With ωB97M-V//r2SCAN+rVV10, we obtain for SiH3(NiPr2) adsorbed on bare amorphous InGaZnO4 (coverage 0.86 per nm², intact) (remark: not checked against measurements; partly dissociated, with a bond stretched by over 18%; one small patch, and a learned potential made the glass; at best metastable, as a reacted form is lower in r2SCAN+rVV10; a bond of the surface opens) an E_ads (negative for stable adsorption) of -1.72 eV.
Calculations on P21/c monoclinic ZrO2 with cation-site Sc (12.5%) and anion-site F (6.25%) (stress-free, Zr28Sc4O60F4 SQS supercell, one configuration) with r2SCAN+rVV10 yield a monoclinic cell angle of 99.3 degrees and a V per cation of 35.06 Å3.
Calculations on an isolated Ne⁰–Zr⁰ atom pair (lowest-lying state found, measured from the free-atom dissociation limit) with scalar-relativistic LDA (remark: not checked against measurements) yield an E_int at R = 1.8 Å of 1.762 eV, an E_int at R = 2 Å of 0.648 eV, an E_int at R = 2.2 Å of 0.236 eV, an E_int at R = 2.4 Å of 0.079 eV, an E_int at R = 2.6 Å of 0.029 eV and an E_int at R = 2.8 Å of 0.017 eV.
With ωB97M-V//ωB97X-D3(BJ), we obtain for the gas-phase dissociative electron attachment e⁻ + GaCl(NEt2) → Ga(NEt2) + Cl⁻ (remark: not checked against measurements) a 0 K thermochemical threshold energy of -1.15 eV.
Calculations on an unsupported 8-cation-layer (101) slab cleaved from ferroelectric o-Hf0.5Zr0.5O2 (Pca21) (polarization along c, alternating Hf and Zr planes, 2 F⁻ adsorbed on the positive surface and as many O replaced by F on the negative surface per 37 Å² cell) with r2SCAN+rVV10 (remark: not checked against measurements; it may have no barrier to the lower form; only metastable) yield a cation layer 1–2 spacing (numbering from the +P face) of 1.694 Å, a cation layer 2–3 spacing (numbering from the +P face) of 1.865 Å, a cation layer 3–4 spacing (numbering from the +P face) of 1.742 Å, a cation layer 4–5 spacing (numbering from the +P face) of 1.774 Å, a cation layer 5–6 spacing (numbering from the +P face) of 1.820 Å and a cation layer 6–7 spacing (numbering from the +P face) of 2.006 Å.
Calculations on F on O's site in amorphous In-Ga-Zn oxide (In:Ga:Zn = 1:2:1) (at an O site originally bonded to Ga at 1.85 Å, Zn at 1.94 Å, In at 2.27 Å) with DD-PBE0 (remark: a learned potential made the glass; not checked against measurements; one site in one model) yield an O vacancy filling energy relative to ½F2 (q = 0 empty, q = +1 filled, E_F at the CBM, negative if exothermic) of -3.98 eV and an O vacancy filling energy relative to ½F2 (q = +2 empty, q = +1 filled, E_F at the CBM, negative if exothermic) of -6.00 eV.
Calculations on Hf(OtBu)4 adsorbed on β-Si3N4(0001) with 6.0 NH2 and 6.0 NH per nm² (molecular adsorption, coverage 0.67 nm⁻²) with r2SCAN+rVV10 yield a surface preparation energy (distortion to the adsorption geometry) of 0.03 eV, a deformation energy of the adsorbate of 0.10 eV, an adsorbate-slab interaction energy, excluding deformation energies of -1.06 eV and an adsorption energy contribution from nonlocal vdW correlation of -0.81 eV.
With HSE06, we obtain for Ir on Hf's site in monoclinic HfO2 (P21/c) (net spin 0 μB at charge +1 and 1 μB at charge 0) (remark: the spin is unsure; a lower electronic state was found; the host also self-traps holes; such barriers missed their lab check, and real ones can be far lower) a hole capture barrier E_b (classical, CCD, initial charge state q = 0) of 0.04 eV and an E_b (Marcus), hole capture, q = 0 of 0.01 eV.
Calculations on the coherent twin interface on the (111) plane in ZnTe (F-43m) (ortho-twin, ε_⊥ = −3%, work term at constant σ_⊥ included, boundary spacing 34 Å) with HSE06 on r2SCAN geometries (remark: not checked against measurements) yield a computed band gap of the perfect crystal of 2.245 eV.
With r2SCAN+rVV10, we obtain for wurtzite-type ZnO with cadmium substituted on 25% of the cation sites (fully relaxed, single Zn36Cd12O48 SQS, single domain) (remark: not checked against measurements) a piezoelectric modulus e33 of 1.46 C/m², a piezoelectric modulus e31 of -0.68 C/m², a piezoelectric modulus e15 of -0.54 C/m² and an e31,f of -1.57 C/m².
With r2SCAN + T-matrix and Boltzmann transport, we obtain for Hf on Ga's site in wurtzite GaN (P63mc) (charge +1, no free-carrier scattering, averaged over directions) (remark: this method missed its lab check on dopants that give free carriers; the defect's scattering is probably a little low) a n_defect for a 10% reduction in κ_L at room temperature of 4.7e+18 per cm³ and a n_defect for a 50% reduction in κ_L at room temperature of 7.2e+19 per cm³.
With PBEsol ΔSCF on r2SCAN geometries, we obtain for a zinc–hydrogen defect pair (Zn_Al–H_i) in alpha-Al2O3 (charge 0, atom: O with 1 H at 0.99 Å, 3 Al at 1.88 to 2.11 Å and 1 Zn at 2.40 Å, 1.0 Å from the defect) (remark: such values missed their lab check) an O 1s binding energy shift with respect to the pristine bulk of 1.70 eV.
Calculations on an isolated pair of neutral V and Cd atoms (lowest electronic state found, classical scattering by the repulsive part of the potential, by centre-of-mass energy) with scalar-relativistic PBE0 (remark: not checked against measurements) yield a momentum-transfer cross section at 100 eV of 4.30 Å², a momentum-transfer cross section at 300 eV of 2.59 Å², a momentum-transfer cross section at 1000 eV of 1.40 Å² and a momentum-transfer cross section at 3000 eV of 0.729 Å².
With HSE06 on r2SCAN+rVV10 geometries, we obtain for germanium-doped Hf0.5Zr0.5O2, monoclinic P21/c polymorph, 6.25% cation-site doping (lattice-matched to the polar phase's (001) plane under +1% biaxial strain, own minimum-energy orientation, cation disorder from a single Hf15Zr15Ge2O64 SQS) (remark: not checked against measurements) a ΔE relative to the polar Pca2_1 film of -59.3 meV per formula unit.
With rev-vdW-DF2//r2SCAN+rVV10, we obtain for the reaction [C6H6N]* + RuCp2 → C5H5* + [C6H6N]Ru(C5H5) (RuCp2 = bis(cyclopentadienyl)ruthenium) at a full inhibitor layer of aniline (bound by aniline → C6H6N* + ½ H2; 5.4 per nm²) on clean (111) facet of Cu (1.48 nm² periodic slab model) (remark: not checked against measurements; a surface atom is drawn up, over an unknown barrier) a reaction energy between isolated reactants and isolated products of 3.34 eV.
Calculations on ruthenium substituting for gallium in CuAu-I ordered In0.5Ga0.5As (P-4m2) (ordered phase of the alloy, minimum-energy defect configuration at each q) with DD-r2SCAN (remark: not checked against measurements) yield a relaxation volume of the defect with charge 0 of -4.0 Å3, a strain derivative of the formation energy in charge state 0 under tensile biaxial strain in the (001) plane of -14 meV/%, a strain coefficient of the formation energy (tension positive) for uniaxial loading along [100] of the tetragonal cell with free lateral relaxation, most negative or least positive over orientations, charge 0 of -40 meV/% and a max ∂E_form/∂ε for uniaxial stress along tetragonal [100], tension positive, maximum taken over orientations, charge state q = 0 of 26 meV/%.
Calculations on the gas-phase reaction V(tBu)Cl3 → VCl3 + tBu with ωB97M(2)//PBE0-D3(BJ) yield a bond dissociation enthalpy at 298 K of 185.7 kJ/mol.
Calculations on a Zn atom (bonded to 5 O; to 3 O without the defect; 3.44 Å from the defect) at interstitial H (charge -1; as a hydroxyl; nearest metals Ga at 2.5 Å, In at 2.8 Å, Zn at 2.8 Å, Zn at 3.2 Å and Ga at 3.3 Å) in amorphous multicomponent oxide with In, Ga and Zn cations in a mole ratio of 3:1:2 with LAK on r2SCAN geometries (remark: such values missed their lab check; a learned potential made the glass; it may ionize in a larger cell; metals trap two of the electrons, and in HSE06 such forms are almost never as stable as charge +1) yield a ⁶⁷Zn quadrupolar coupling constant C_Q of 28.9 MHz.
With transition-state theory on r2SCAN+rVV10 (no better than guessing on published processes), we obtain for the initial uptake of tetrakis(ethylmethylamido)hafnium with no inhibitor on pristine Cu(111) against a β-Si3N4(0001) surface carrying 6.0 OH and 6.0 NH groups per nm² (p_precursor = 10 Pa) (remark: this method missed its lab check on sticking probabilities; first steps on ideal surfaces, not a film's selectivity; the slab has a lower form; this approach missed its lab check on selectivity; uptake on Cu(111) may be too high; uptake on hydroxylated Si3N4 may be too high) a lg of the uptake rate on Cu(111) relative to that on hydroxylated Si3N4, at 150 °C of 0.0, a lg of the uptake rate on Cu(111) relative to that on hydroxylated Si3N4, at 250 °C of 0.0 and a lg of the uptake rate on Cu(111) relative to that on hydroxylated Si3N4, at 350 °C of 0.0.
With ωB97M-V/SMD//B3LYP-D4 with no outer waters, we obtain for aqueous [WO2F4]²⁻ (octahedral, singlet) a HOMO level of -10.140 eV, a lowest virtual orbital energy ε_L (possibly a diffuse state) of 0.990 eV, a gas-to-solution transfer energy (continuum solvent model) of -853.6 kJ/mol and an electric dipole moment with respect to the center of mass of 1.19 D.
With r2SCAN on HSE06 geometries, we obtain for a vacancy–hydrogen defect pair (V_B–H_i) in h-BN (P63/mmc) (at the measured lattice, charge 0, spin 1, about C2v symmetry, nucleus: N with 2 B at 1.40 Å, with the most spin, mean of 2 alike) a quadrupolar coupling constant C_Q for nitrogen-14 of 4.51 MHz and a net spin within the atom's Voronoi cell of 0.772 electrons.
With r2SCAN+rVV10, we obtain for EtCOOH adsorbed on amorphous SiO2 with 4.1 Si-CH3 per nm² (molecular adsorption, coverage 0.69 nm⁻²) (remark: one small patch, and a learned potential made the glass; at best metastable, as a reacted form is lower in r2SCAN+rVV10) a surface preparation energy (distortion to the adsorption geometry) of 0.07 eV, a deformation energy of the adsorbate of 0.05 eV, an adsorbate-slab interaction energy, excluding deformation energies of -0.75 eV and an adsorption energy contribution from nonlocal vdW correlation of -0.46 eV.
Calculations on an In atom (bonded to 5 O; to 6 O without the defect; 2.45 Å from the defect) at an O vacancy (charge +2; the missing O was bonded to 4 In and 1 Zn; nearest metals Zn at 2.2 Å, In at 2.5 Å, In at 2.6 Å, In at 2.7 Å and In at 2.8 Å) in a-InZnO (In:Zn = 5:1) with r2SCAN (remark: not checked against measurements; a learned potential made the glass; without the cell's charged background, about 0.2 eV higher per unit of positive charge; with the core hole its sign may differ) yield an initial-state In 1s binding energy relative to the average for indium in the defect-free film of 0.28 eV and an initial-state ΔBE(In 1s) vs. the same atom without the defect of 0.38 eV.
With HSE06, we obtain for missing O atom with H added, near the boundary of amorphous Al2O3 on amorphous SiO2 (0.6 Å deep in a-Al2O3, measured from interface 1) (remark: one site in one model; a metastable level; the passivant doesn't stay bonded at the defect; includes a wider rearrangement of the stack; an unsure charge correction; its depth differs with its charge; this method missed its lab check) an E_t − E_v (+3/+2), a-Al2O3 of 4.33 eV.
Calculations on an isolated Na⁰–Cd⁰ atom pair (lowest-lying state found, rV(r)/(Z_1Z_2) in atomic units) with scalar-relativistic r2SCAN (remark: not checked against measurements) yield a screening function at r = 1.1 Å of 0.00895, a screening function at r = 1.2 Å of 0.00632, a screening function at r = 1.3 Å of 0.00452, a screening function at r = 1.4 Å of 0.00328, a screening function at r = 1.5 Å of 0.00243 and a screening function at r = 1.6 Å of 0.00182.
Calculations on tetragonal MoGe2 (relaxed using the r2SCAN functional) with HSE06 + Boltzmann transport with a constant mean free path (remark: not checked against measurements) yield a transverse ordinary magnetoresistance Δρ/ρ_0 (three-axis mean, B × mean free path = 100 T·nm) of 0.64 %, a transverse ordinary magnetoresistance Δρ/ρ_0 (three-axis mean, B × mean free path = 1000 T·nm) of 39 %, a longitudinal orbital magnetoresistance Δρ/ρ at Bℓ = 100 T nm, averaged over three axes of 0.011 % and a longitudinal orbital magnetoresistance Δρ/ρ at Bℓ = 1000 T nm, averaged over three axes of 0.22 %.
With HSE06 on r2SCAN geometries, we obtain for a Zn atom (bonded to 4 O; 2.93 Å from the defect) at interstitial H (charge -1; as H on metal; nearest metals In at 1.8 Å, In at 1.9 Å, Zn at 2.9 Å, In at 3.0 Å and Zn at 3.4 Å) in a-InZnO (In:Zn = 2:1) (remark: such values missed their lab check; a learned potential made the glass; usually not the lowest form at this charge) a ⁶⁷Zn quadrupolar coupling constant C_Q of -17.5 MHz.
With HSE06 on r2SCAN geometries, we obtain for the Frank–Shockley partial in InN (P63mc) (Burgers vector 1/6⟨2-203⟩, line along ⟨11-20⟩, fault plane (0001), lowest core structure found, dipole array with cores 15 Å apart) (remark: not checked against measurements; the cell has little or no gap, so it may not be converged) a total energy per unit length of dislocation line, E_core + E_el + E_SF, In/N core average of 1.403 eV/Å.
Calculations on the reaction Ru(Me-amd)(CO)* → Ru(Me-amd)* + CO* on Ru(10-11) (Me-amd: N,N'-dimethylacetamidinate) with harmonic transition-state theory on RPBE//rev-vdW-DF2 (remark: close to its periodic image, so may depend on the cell's size) yield a log10(k_f/s⁻¹) at 200 °C of 9.8, a log10(k_f/s⁻¹) at 300 °C of 10.4 and a log10(k_f/s⁻¹) at 400 °C of 10.9.
Calculations on PbPdY (P-62m) (relaxed using the r2SCAN functional) with PBEsol yield a ballistic-limit conductance per cross-sectional area, current crossing the (0001) plane of 0.434 ×10¹⁵ S/m², a ballistic-limit conductance per cross-sectional area, current crossing the (10-10) plane of 0.166 ×10¹⁵ S/m², a ballistic-limit conductance per cross-sectional area, current crossing the (11-20) plane of 0.163 ×10¹⁵ S/m² and a ballistic-limit conductance per cross-sectional area, current crossing the (10-11) plane of 0.390 ×10¹⁵ S/m².
Calculations on an extra Ru atom in borophosphosilicate glass with 3 B and 2 P per 14 Si (cell average, taking the minimum-energy configuration from each cell) with r2SCAN (remark: not checked against measurements; the glass is a bond-switching model; inside a band) yield an ε(3+/2+) − E_v of -0.84 eV.
Calculations on a Ga atom (bonded to 4 O at 1.79 to 1.88 Å) (the higher in coupling of 2 such) in amorphous multicomponent oxide with In, Ga and Zn cations in a mole ratio of 2:3:1 (defect-free, melt-quenched sample 2) with LAK on r2SCAN geometries (remark: such values missed their lab check; a learned potential made the glass) yield a gallium-71 quadrupolar coupling C_Q of -23.0 MHz.